First-principles data

* Pr2Co2Si2I [I4/mmm]: r2SCAN D_calc 6.24 g/cm³, E_hull (compound itself excluded from the hull) 42 meV per atom, N(EF) 0.27 per eV per atom
* MgCu2Ag [Pmmn]: PBEsol D_calc 7.56 g/cm³, N(EF) 0.28 per eV per atom
* BiCd2O2(PO4) [Cmc2_1]: r2SCAN D_calc 6.85 g/cm³, E_hull (compound itself excluded from the hull) -20 meV per atom, atomisation energy per atom 4.29 eV atom⁻¹
* K2La2Ti3O10 [I4/mmm]: r2SCAN D_calc 4.90 g/cm³, E_hull (compound itself excluded from the hull) -5 meV per atom, atomisation energy per atom 6.38 eV atom⁻¹
* BaCaO2 [P63mc]: r2SCAN D_calc 4.33 g/cm³, atomisation energy per atom 5.26 eV atom⁻¹
* WMo2O9 [P2_1/m]: r2SCAN+rVV10 D_calc 5.84 g/cm³, E_hull (compound itself excluded from the hull) 43 meV per atom, atomisation energy per atom 5.97 eV atom⁻¹
* FeCoP4 [P21/c]: r2SCAN D_calc 5.15 g/cm³, E_hull (compound itself excluded from the hull) 26 meV per atom, atomisation energy per atom 4.29 eV atom⁻¹, N(EF) 0.06 per eV per atom
* NeWS2 [P-6m2]: r2SCAN+D4 D_calc 5.76 g/cm³, E_hull (compound itself excluded from the hull) 25 meV per atom
* Sc2O2S [P-3m1]: r2SCAN D_calc 3.78 g/cm³, E_hull (compound itself excluded from the hull) 7 meV per atom, atomisation energy per atom 6.67 eV atom⁻¹
* Ac2C2Te [C2/m]: r2SCAN+rVV10 D_calc 7.77 g/cm³, E_hull (compound itself excluded from the hull) -70 meV per atom, atomisation energy per atom 6.06 eV atom⁻¹, N(EF) 0.35 per eV per atom
* CaLaRh2Ge2 [Pmma]: r2SCAN D_calc 6.97 g/cm³, E_hull (compound itself excluded from the hull) 54 meV per atom, atomisation energy per atom 4.97 eV atom⁻¹, N(EF) 0.51 per eV per atom
* zinc antimonite [P4_2/mbc]: r2SCAN D_calc 5.68 g/cm³, E_hull (compound itself excluded from the hull) -9 meV per atom, atomisation energy per atom 4.01 eV atom⁻¹